| Crystal | Symmetry | Case | expt. | Method | Calculated band-gap energy [eV] |
|---|---|---|---|---|---|
| 4H-SiC | P63mc, #186 | - | band gap 3.26 eV (4H, indirect) | GW (G0W0@PBEsol) | 3.1 |
| BiFeS3 | R3m, #160 | at 8 GPa | - | revPBE | 0.0 |